Computed values

## WC-type WN(10-12) surface
DFT (r2SCAN) results
surface energy per unit area: 1.31 J/m2

## monoclinic Sc3ZrO6 in #11
DFT (r2SCAN) results
calculated density: 4.83 g cm⁻³
formation energy with respect to competing phases: 70 meV per atom
atomization energy per atom: 7.16 eV atom⁻¹
N(E_F): 0.06 per eV per atom

## TiO2 in I4/mmm
hybrid DFT (HSE06) results
magnetization M: 0.00 μB/atom

## ZrO2 in Pbca
DFT (r2SCAN) results
compression modulus: 200 GPa
experiment: ZrO2 (phase not stated): bulk modulus = 212 GPa

## PrB4 in P4/mbm, (221) surface
RPBE results
E_ad of N using RPBE: -1.14 eV

## orthorhombic CsWNSe2 in #57
r²SCAN+rVV10 results
magnetization M: 0.00 μB/atom

## monoclinic HgIn4Te3 in #13
r²SCAN+rVV10 results
magnetization M: 0.00 μB/atom

## tetragonal NaLi4Mg4Zn5BeAl5Te20 in #82
DFT (r2SCAN) results
calculated electronic band gap: 2.41 eV

## tetragonal HgAl2S4 in #112
hybrid DFT (HSE06) results
calculated E_g^dir: 2.96 eV

## trigonal BeZnAsI in #156
hybrid DFT (HSE06) results
calculated E_g^dir: 1.35 eV
calculated E_g (with SOC): 1.24 eV

## orthorhombic RbNi12Be8CdAs4 in #47
DFT (r2SCAN) results
enthalpy of formation: -0.37 eV atom⁻¹

## tetragonal Pt5Cu3P2 in #139
DFT (r2SCAN) results
V/N: 14.5 Å3/atom